Computed values

With rVV10, we obtain for Na2PtIBr5 [P1] a shear modulus (VRH average) of 8.53 GPa, a VRH Young's modulus of 22.28 GPa, a maximum phonon frequency at Γ (simulation cell) of 208.3 cm⁻¹, a ΔE_mix vs. R-3 Na2PtI6 and R-3 Na2PtBr6 of 1.336 meV per atom and a Hill-averaged Poisson ratio of 0.306. With r²SCAN, we obtain for LiLu2NbO6 [R3] (remark: doubtful) a reciprocal of the direction-averaged inverse hole effective mass of 2.222 mₑ. Calculations on ordered Ga0.5Al0.5N [R3m] ((0001)-plane biaxial strain: +3.6%, cell clamped out of plane) with GGA-PBEsol yield a strain energy of 39.47 meV per atom and an average of the two in-plane principal stresses (tension taken as positive) of 15.31 GPa. With PBEsol+D3(BJ), we obtain for Ga2CS [I-42d] ((100)-plane biaxial strain: -3.6%, cell clamped out of plane) a strain energy of 35.94 meV per atom and an average of the two in-plane principal stresses (tension taken as positive) of -11.03 GPa. Calculations on Rh2PdAl [P4/mmm] with GGA-PBEsol yield an elastic modulus C13 of 209.0 GPa, an elastic modulus C33 of 264.6 GPa, an elastic modulus C44 of 145.8 GPa, a Hill-averaged Poisson ratio of 0.331, a longitudinal sound speed in the polycrystalline material of 5.774 km s⁻¹ and a polycrystalline transverse sound velocity of 2.899 km s⁻¹. With WC, we obtain for Hf2NiIr [Fm-3m] a density of states N(E) averaged over approximately E_F ± 0.2 eV of 0.809 states/eV per atom. With PET-OMAD-S (machine-learned potential), we obtain for Al2Y [I4/mmm] a volume of 20 Å³/atom. With HSE, we obtain for CsTl2BiF6 [R3] (remark: doubtful: two programs disagree under PBEsol) a volume of 24 Å³/atom.